RhPt5Ni4 (space group P4/mmm); DFT (PBEsol); spin polarization near the Fermi level: -25.96 %; Hill-averaged shear modulus G_H: 104.7 GPa; Young's modulus (Voigt–Reuss–Hill average): 276.3 GPa; C11: 417.2 GPa; C12: 172.4 GPa; C13: 205.8 GPa
Mg2Cd2HgTe5 (space group Cm), -2% biaxial strain in the (001) plane; DFT-LDA; conduction-band effective mass: 0.09 m0
MnGeO3 (space group Cmcm); r2SCAN meta-GGA (remark: not the ground state); net magnetic moment μ: 1.0 Bohr magnetons per atom
Ti2MoSiGe5 (space group C2); HSE06 hybrid DFT; theoretical band-gap energy: 0.0 eV
Au2SnSb (space group R-3m); DFT-LDA (remark: doubtful: the k-mesh, or the interpolation on it, may be too coarse); density of states within about 0.4 eV of the Fermi energy: 0.413 states/eV per atom
Na2SnSeTe (space group P21/m); BLYP (remark: doubtful); harmonic average of the effective mass of holes over crystal directions: 0.400 m0
MnWP2 (space group P63/mmc); r2SCAN-L; density of states within about 0.2 eV of the Fermi energy: 0.497 states/eV per atom; maximum site-projected spin moment: 2.252 Bohr magnetons
PdCoSn (space group P4/nmm); SOGGA; formation energy from the elements: -0.2 eV/atom